Within HSE06 hybrid DFT, hexagonal Ca9Te2SeC9 (P-62m) is found to have a theoretical band-gap energy of 1.68 eV.

triclinic C12H12N2Te2 (P-1) (at 6 GPa) was studied in B3PW91, where its theoretical band-gap energy equals 2.22 eV.